DFT results

Formula	Space group	System	Functional	Remark	Result
diamond cubic Si	No. 227	Cu interstitial defect, total magnetic moment 0 μB for q = +1 and 1 μB for q = 0	HSE06	depends on the cell's size	mass-weighted displacement ΔQ between the charge states (+1/0) 0.23 amu^½ Å; largest displacement of an atom between the charge states (+1/0) 0.01 Å
V_O defect in the interface region of HfSiO4 on Si(001)	-	5.7 Å from the lower Si(001) interface (interface 2) into the amorphous HfSiO4, bonded to 2 Si atoms	HSE06	one site in one model; one charge is only metastable; not converged with the cell's size; a lower structure may be missing; this method missed its lab check; includes rebonding	mass-weighted displacement ΔQ between the charge states (+2/0) 18.0 amu^½ Å
α-quartz SiO2	-	Cu interstitial defect, spin-polarized, total moment 1 μB at charge state 0 and 0 μB at charge state -1, not the lowest-energy structure but a metastable one at charge state 0	DD-r²SCAN	one charge is never the lowest (negative U)	mass-weighted displacement ΔQ between the charge states (0/-1) 3.79 amu^½ Å; largest displacement of an atom between the charge states (0/-1) 0.33 Å
monoclinic HfO2	-	Sr-H pair (Sr_Hf–H_i), total magnetic moment 0 μB for q = +1 and 1 μB for q = 0	HISS	one charge is never the lowest (negative U)	mass-weighted displacement ΔQ between the charge states (+1/0) 5.42 amu^½ Å; largest displacement of an atom between the charge states (+1/0) 0.59 Å
O vacancy near the interface of SiO2 on Si(001) under 1.5% biaxial tension	-	at a depth of 2.7 Å in amorphous SiO2 from interface 1, 2-fold coordinated by Si	HSE06	one site in one model; one charge is only metastable; not converged with the cell's size; this method missed its lab check; includes rebonding	mass-weighted displacement ΔQ between the charge states (+2/0) 14.6 amu^½ Å
sinoite (Si2N2O)	-	Si vacancy, spin-polarized, total moment 1 μB at charge state -1 and 0 μB at charge state -2, not the lowest-energy structure but a metastable one at charge state -1	r2SCAN	one charge is never the lowest (negative U)	mass-weighted displacement ΔQ between the charge states (-1/-2) 1.36 amu^½ Å; largest displacement of an atom between the charge states (-1/-2) 0.11 Å
4H-SiC	-	N interstitial defect, total magnetic moment 0 μB for q = +1 and 1 μB for q = 0	DD-r²SCAN	-	mass-weighted displacement ΔQ between the charge states (+1/0) 0.75 amu^½ Å; largest displacement of an atom between the charge states (+1/0) 0.08 Å
diamond (C)	-	substitutional Al, total magnetic moment 1 μB for q = 0 and 0 μB for q = -1	HSE06	-	mass-weighted displacement ΔQ between the charge states (0/-1) 0.38 amu^½ Å; largest displacement of an atom between the charge states (0/-1) 0.05 Å